First-principles data

Hf4Co7Ge6 in Im-3m, Zr substituting for Hf, 1 in 8; r²SCAN; a-axis length 7.785 Å; average of the 12 shortest interatomic distances from the doping site 2.787 Å; ΔV/V (per-atom volumes) 0.225 %
Rh3Bi2Se2 in C2/m, Cl substituting for Se, 1 in 8; r²SCAN; a-axis length 11.58 Å; unit-cell parameter b 8.386 Å; lattice parameter c 8.351 Å; average of the 3 shortest interatomic distances from the doping site 2.438 Å; ΔV/V (per-atom volumes) -0.615 %
antiperovskite La3PbC; r²SCAN; a-axis length 5.241 Å
ordered Mg0.25Cd0.75S0.5Se0.5 in Cm, no. 8; HSE06; a-axis length 7.311 Å; unit-cell parameter b 4.220 Å; lattice parameter c 13.97 Å; D_calc 4.568 g/cm^3; average nearest-neighbour interatomic distance 2.548 Å; Mg–neighbour distance averaged over the 4 closest atoms 2.541 Å
Al6C3N2 in R-3m, no. 166, Cu_{Al} (next to 3 C), dopant: Cu, 4.17%; r²SCAN; a-axis length 3.243 Å; lattice parameter c 40.55 Å; average of the 3 shortest interatomic distances from the doping site 1.926 Å; ΔV/V (per-atom volumes) -0.103 %
YbCuAl2 in C2/m, no. 12, Hf_{Yb} (20-fold site), 1 out of 9; r²SCAN; a-axis length 9.323 Å; unit-cell parameter b 5.385 Å; lattice parameter c 8.906 Å; average of the 20 shortest interatomic distances from the doping site 3.257 Å; ΔV/V (per-atom volumes) -1.472 %
PtTa2Se6, Mo_{Ta} in a sheet, 1 out of 6; r²SCAN; a-axis length 3.385 Å; unit-cell parameter b 18.95 Å; z_max − z_min of the atomic positions 3.894 Å; average of the 7 shortest interatomic distances from the doping site 2.604 Å; relative change in area per atom -1.225 %
BaPtPdIn2 in P4/nmm, no. 129; r²SCAN; a-axis length 4.796 Å; lattice parameter c 10.68 Å; D_calc 9.036 g/cm^3; average nearest-neighbour interatomic distance 2.880 Å; shortest interatomic distance d_min 2.706 Å
Nb12MoAl3 in Pmmm, no. 47, Ga_{Al} (site 1 of 2), 1 out of 6; r²SCAN; a-axis length 5.171 Å; unit-cell parameter b 5.217 Å; lattice parameter c 10.34 Å; average of the 12 shortest interatomic distances from the doping site 2.895 Å; ΔV/V (per-atom volumes) -0.155 %
YZn2Ga2 in I4/mmm, no. 139; r²SCAN (remark: doubtful: the k-mesh, or the interpolation on it, may be too coarse); a-axis length 4.074 Å; lattice parameter c 10.79 Å
MnFe2Si in Fm-3m, no. 225, Li_{Fe}, 1 out of 16; r²SCAN (remark: doubtful: the cells may be in different spin or electronic states, so their differences needn't come from the stated change); a-axis length 5.599 Å; average of the 8 shortest interatomic distances from the doping site 2.437 Å; ΔV/V (per-atom volumes) 2.814 %
ScMn2Al4 in I4/mmm, no. 139; PBEsol; a-axis length 6.373 Å; lattice parameter c 5.083 Å; D_calc 4.226 g/cm^3; average nearest-neighbour interatomic distance 2.568 Å; Sc–neighbour distance averaged over the 4 closest atoms 2.705 Å
AgCuCdSiSe4 in I-4, no. 82; r²SCAN; a-axis length 5.834 Å; lattice parameter c 11.26 Å
HgZn2S2Te in P3m1; r²SCAN; a-axis length 4.114 Å; lattice parameter c 10.09 Å
ordered Hg0.125Zn0.875Se in Pm, no. 6, Cl_{Se} (site 3 of 8), 1 out of 16; r²SCAN; a-axis length 7.029 Å; unit-cell parameter b 4.038 Å; lattice parameter c 13.56 Å; average of the 4 shortest interatomic distances from the doping site 2.608 Å; ΔV/V (per-atom volumes) 0.642 %
Hf3Ge2 in P4/mbm; r²SCAN; a-axis length 7.115 Å; lattice parameter c 3.704 Å; vs measured: a = 7.06, c = 3.72 Å (U3Si2 type)
CsGaSe2 in C2/c, In substituting for Ga, 1 in 8; r²SCAN; a-axis length 7.805 Å; unit-cell parameter b 12.68 Å; lattice parameter c 6.256 Å; average of the 4 shortest interatomic distances from the doping site 2.584 Å; ΔV/V (per-atom volumes) 1.334 %
W2Rh9Ga in P4/mmm, no. 123; r²SCAN; a-axis length 3.828 Å; lattice parameter c 11.47 Å
TlAuI6 in C2/m; r²SCAN; a-axis length 17.04 Å; unit-cell parameter b 4.712 Å; lattice parameter c 9.869 Å; D_calc 5.673 g/cm^3; average nearest-neighbour interatomic distance 2.849 Å; conventional unit cell angle β 120.8 deg
ordered TaW0.5Mo0.5N2 in P3m1, no. 156, O_{N} (next to 6 Ta), 1 out of 16; r²SCAN; a-axis length 2.878 Å; lattice parameter c 11.66 Å; average of the 6 shortest interatomic distances from the doping site 2.260 Å; ΔV/V (per-atom volumes) 0.121 %
LaPd2SbP in Cmme, no. 67, Ag_{Pd} (5-fold site), 1 out of 12; r²SCAN; a-axis length 6.430 Å; unit-cell parameter b 6.433 Å; lattice parameter c 10.03 Å; average of the 5 shortest interatomic distances from the doping site 2.605 Å; ΔV/V (per-atom volumes) 0.954 %
barium orthothiosilicate in Ama2, no. 40; r²SCAN; a-axis length 10.15 Å; unit-cell parameter b 10.65 Å; lattice parameter c 7.405 Å; D_calc 3.578 g/cm^3; average nearest-neighbour interatomic distance 2.382 Å; mean nearest-neighbor distance d_NN(S) 2.138 Å; vs measured: Ba2SiS4 (orthorhombic, Pnma): density = 3.936 g/cm³ (single crystal, X-ray density)
Cs2PdCuCl6 in I4/mmm, no. 139; r²SCAN; a-axis length 7.141 Å; lattice parameter c 10.07 Å
Zr10IrSb5 in C2, Sc substituting for Zr (site 4 of 6), 1 in 20; r²SCAN; a-axis length 12.48 Å; unit-cell parameter b 11.15 Å; lattice parameter c 5.611 Å; average of the 15 shortest interatomic distances from the doping site 3.314 Å; ΔV/V (per-atom volumes) 0.090 %
Lu2Cu2In in P4/mbm, no. 127; r²SCAN; a-axis length 7.292 Å; lattice parameter c 3.708 Å; D_calc 9.969 g/cm^3; average nearest-neighbour interatomic distance 2.716 Å; shortest interatomic distance d_min 2.514 Å
NaIn2BiI6 in R3, no. 146; HSE06; a-axis length 8.503 Å; lattice parameter c 21.53 Å
wolframite-type gallium orthotantalate, Fe_{Ga}, 1 out of 4; r²SCAN; a-axis length 4.607 Å; unit-cell parameter b 5.587 Å; lattice parameter c 4.975 Å; average of the 6 shortest interatomic distances from the doping site 2.018 Å; ΔV/V (per-atom volumes) 0.677 %
lithium manganese dioxide in Fddd, no. 70, Cd_{Li}, 1 out of 8; HSE06; a-axis length 8.167 Å; unit-cell parameter b 8.189 Å; lattice parameter c 9.232 Å; average of the 6 shortest interatomic distances from the doping site 2.257 Å; ΔV/V (per-atom volumes) 4.797 %
SnGe5 in P3m1, no. 156, Al_{Sn} (site 1 of 2), 1 out of 8; r²SCAN; a-axis length 4.088 Å; lattice parameter c 20.33 Å; average of the 4 shortest interatomic distances from the doping site 2.458 Å; ΔV/V (per-atom volumes) -1.306 %
9R-barium ruthenium trioxide in R-3m, no. 166, Nb_{Ru} (site 1 of 2), 1 out of 6; r²SCAN; a-axis length 5.802 Å; lattice parameter c 21.47 Å; average of the 6 shortest interatomic distances from the doping site 2.011 Å; ΔV/V (per-atom volumes) 1.391 %
Ruddlesden-Popper Ba2ZrO4 in I4/mmm, no. 139, In_{Zr}, 1 out of 5; r²SCAN; a-axis length 4.205 Å; lattice parameter c 13.44 Å; average of the 6 shortest interatomic distances from the doping site 2.162 Å; ΔV/V (per-atom volumes) 0.160 %
PtS in P42/mmc, Na substituting for Pt, 1 in 16; r²SCAN; a-axis length 3.499 Å; lattice parameter c 6.175 Å; average of the 4 shortest interatomic distances from the doping site 2.599 Å; ΔV/V (per-atom volumes) 1.220 %